crystal & system & method & lowest optical phonon at the zone centre (negative if imaginary) [cm⁻¹] \\
\hline
β-MoB & +2.4% isotropic strain within the (100) plane & HSE06 & 187.6 \\